First-principles data

[HSE06 hybrid DFT] RaPdPoO6 (P312): theoretical least direct gap = 3.08 eV, theoretical band gap with spin-orbit coupling = 2.95 eV, theoretical least direct gap with spin-orbit coupling = 3.01 eV
[HSE06 hybrid DFT] Br8CrNa3Rb3 (C2/m): sizes of the largest moments within atomic spheres (Cr) = 3.61 μB
[r2SCAN+rVV10] Cs2FeGaS4 (C2): electron density of states mass = 14 m_e, effective density of conduction states at 300 K = 1.4e+21 per cm³, distance to the next conduction band of its spin = 0.09 eV, hole mass = 7.0 m_e, hole density of states mass = 8.0 m_e, effective density of valence states at 300 K = 5.7e+20 per cm³
[r2SCAN meta-GGA] C4SiTi6 (Cmcm): electrons per atom (filled shells, Ti 3d) = 2.8, band centre from the Fermi level (filled shells, Ti 3d) = -2.62 eV, electrons per atom (filled shells, Si 3p) = 3.1, band centre from the Fermi level (filled shells, Si 3p) = -2.96 eV, electrons per atom (filled shells, C 2p) = 3.4, band centre from the Fermi level (filled shells, C 2p) = -3.24 eV